The band of the C-C stretch of CH2 bonded to two C (mixed with the bend of CH bonded to two C and Ir; the 4th highest in wavenumber of 4 such; one mode per cell) at the reacting site after the step O-H* + Ir(EtCp)(cod) → O-Ir(cod)* + EtCpH (cod = 1,5-cyclooctadiene) on α-cristobalite SiO2(101) with 4.9 single silanols per nm² (1.6 nm² cell) was studied in rev-vdW-DF2 (remark: not checked against measurements; the product may have lower forms), where its surface-normal component of the infrared intensity per cell equals 0.8 km/mol.